We ran HSEsol on the (001) surface of YCu3P2 [C2/m] (12.7 Å film) and found that its computed band gap is 0.00 eV.

We ran DFT (PBEsol) on Cd<sub>2</sub>HgZnTe<sub>4</sub> [P1] and found that its computed band gap is 0.30 eV.

When the (110) surface of Y4HfN5 [I4/m] (5.3 Å film) is calculated with hybrid DFT (HSE06), the computed band gap is 0.00 eV.

When Ni<sub>7</sub>In<sub>3</sub>(100) surface [C2/m] (19.5 Å slab) is calculated with hybrid DFT (HSE06), the computed band gap is 0.00 eV.

We ran hybrid DFT (HSE06) on CaMg5Y4 [P4/mmm] and found that its computed band gap is 0.00 eV.

When the (001) surface of AgCuF3 [Pnma] (5.5 Å film) is calculated with DFT (r2SCAN), the computed band gap is 0.56 eV.

When a sheet of BiInTe<sub>3</sub> [P2<sub>1</sub>/m] (1 ML) is calculated with HISS, the computed band gap is 1.26 eV.

We ran hybrid DFT (HSE06) on CrNiN<sub>2</sub> [I-42d] (remark: doubtful) and found that its computed band gap is 0.00 eV.

We ran DFT (PBEsol) on Ti<sub>2</sub>Ru<sub>3</sub>Al [P4/mmm] and found that its computed band gap is 0.00 eV.

We ran HISS on ThCd<sub>2</sub>(11-20) surface [P6/mmm] (5.0 Å slab) and found that its computed band gap is 0.00 eV.

When the (100) surface of YNi2Sb2 [P4/nmm] (4.4 Å film) is calculated with hybrid DFT (HSE06), the computed band gap is 0.00 eV.

When AgCu<sub>9</sub>(110) surface [P4/mmm] (5.5 Å slab) is calculated with DFT (r2SCAN), the computed band gap is 0.00 eV.

When the (110) surface of NH4At [P-43m] (15.4 Å film) is calculated with SG4, the computed band gap is 2.30 eV.

When AgBr<sub>3</sub>(11-20) surface [R-3m] (12.5 Å slab) is calculated with HSEsol, the computed band gap is 1.37 eV.

We ran HSEsol on Y<sub>4</sub>Zn<sub>3</sub>Sn(10-10) surface [R-3m] (5.8 Å slab) and found that its computed band gap is 0.00 eV.

When Ga<sub>3</sub>Al<sub>2</sub>P<sub>3</sub>Sb<sub>2</sub> [Imm2] is calculated with hybrid DFT (HSE06), the computed band gap is 0.98 eV.

When the (100) surface of Cs2Te3 [Immm] (8.8 Å film) is calculated with DFT (PBEsol), the computed band gap is 0.43 eV.

When In<sub>2</sub>AlF<sub>6</sub> [C2/m] is calculated with hybrid DFT (HSE06), the computed band gap is 0.00 eV.

When AgAl [P4/mmm] is calculated with hybrid DFT (HSE06), the computed band gap is 0.00 eV.

When a sheet of AsSe<sub>2</sub> [C2] (layer count 2) is calculated with rVV10, the computed band gap is 1.11 eV.

When the (110) surface of Sr2Ru3O8 [C2/m] (10.8 Å film) is calculated with hybrid DFT (HSE06), the computed band gap is 1.69 eV.

When V<sub>2</sub>MoSi(110) surface [Ama2] (3.8 Å slab) is calculated with DFT (r2SCAN), the computed band gap is 0.00 eV.

We ran hybrid DFT (HSE06) on ScFeSi [P4/nmm] and found that its computed band gap is 0.00 eV.

When ZnSb<sub>2</sub>(001) surface [P2<sub>1</sub>/c] (8.6 Å slab) is calculated with BEEF-vdW, the computed band gap is 0.61 eV.